Calculated properties

1. WZrSi2 [Pmc21], (010) surface, 5.0 Å film: PET-OMAD-S (machine-learned potential) γ_surf 2.1 J/m^2
2. BaCuF₄(010) [No. 36], film 21.4 angstroms in thickness: r²SCAN (remark: doubtful: it includes the strain energy of another functional's geometry) γ_surf 0.3 J/m^2
3. Sb4S3Te3 [C2/m], (010) surface, 4.1 Å film: GGA-PBEsol (remark: doubtful: it includes the strain energy of another functional's geometry) γ_surf 0.3 J/m^2
4. InAl₄P₃As₂(112̄0) [No. 160], film 4.0 angstroms in thickness: GGA-PBE γ_surf 0.6 J/m^2
5. anti-NiAs-type NbN(101̄0), film 10.2 angstroms in thickness: PET-OMat-S (machine-learned potential) γ_surf 1.8 J/m^2
6. PbSb2O6-type CaSb₂O₆(112̄0) [No. 162], film 10.5 angstroms in thickness: MACE-MPA-0 (machine-learned potential) γ_surf 1.3 J/m^2
7. ordered CdSe₀.₅Te₀.₅(100) [No. 31], film 8.9 angstroms in thickness: PBEsol+D3(BJ) γ_surf 0.5 J/m^2
8. Mg₂SnO₄(010) [No. 55], film 4.9 angstroms in thickness: GGA-PBEsol γ_surf 1.1 J/m^2
9. RhGe [Pnma], (001) surface, 9.7 Å film: GGA-PBEsol γ_surf 1.8 J/m^2
10. NbWGe₂Si₂(010) [No. 8], film 8.2 angstroms in thickness: PET-OMAD-S (machine-learned potential) γ_surf 2.3 J/m^2
11. TiHfCN [R3m], (11-20) surface, 6.3 Å film: PET-OMAD-S (machine-learned potential) γ_surf 3.3 J/m^2
12. SrCu2O3 [Pmmn], (100) surface, 4.0 Å film: SevenNet-0 (machine-learned potential) γ_surf 0.8 J/m^2
13. RuNiGe2 [P4/mmm], (110) surface, 8.6 Å film: GGA-PBEsol γ_surf 1.0 J/m^2
14. ZrSiC₂(112̄0) [No. 186], film 5.0 angstroms in thickness: SevenNet-l3i5 (machine-learned potential) γ_surf 1.1 J/m^2
15. rocksalt TlBr(001) [No. 225], film 6.8 angstroms in thickness: r²SCAN+SOC (remark: doubtful: it includes the strain energy of another functional's geometry) γ_surf 0.1 J/m^2
16. LaCuSb2 [P4/nmm], (100) surface, 4.3 Å film: PET-MAD-S 1.6 (machine-learned potential) γ_surf 0.7 J/m^2
17. Na₃VO₄(100) [No. 121], film 12.5 angstroms in thickness: GGA-PBEsol γ_surf 0.8 J/m^2
18. CoPtGeSi(100) [No. 31], film 8.7 angstroms in thickness: MACE-MPA-0 (machine-learned potential) γ_surf 1.6 J/m^2
19. FePd(101̄0) [No. 166], film 5.5 angstroms in thickness: SevenNet-l3i5 (machine-learned potential) γ_surf 1.5 J/m^2
20. SnC(001) [No. 58], film 7.1 angstroms in thickness: GGA-PBE (remark: doubtful: it includes the strain energy of another functional's geometry) γ_surf 0.4 J/m^2
21. LiHg₃(0001) [No. 194], film 4.8 angstroms in thickness: GGA-PBEsol γ_surf 0.5 J/m^2
22. B₃As₂Sb(112̄0) [No. 156], film 7.0 angstroms in thickness: PET-OMAD-S+D3(BJ) (machine-learned potential) γ_surf 1.8 J/m^2
23. rhombohedral Bi(0001) [No. 166], film 15.3 angstroms in thickness: PET-MAD-S 1.6 (machine-learned potential) γ_surf 0.2 J/m^2 [experimental value: Bi (phase not stated): mean surface energy 0.55 J/m² (523 K, approximate value)]
24. Ga₃As₂Sb(112̄0) [No. 156], film 8.2 angstroms in thickness: GGA-PBE (remark: doubtful: it includes the strain energy of another functional's geometry) γ_surf 0.4 J/m^2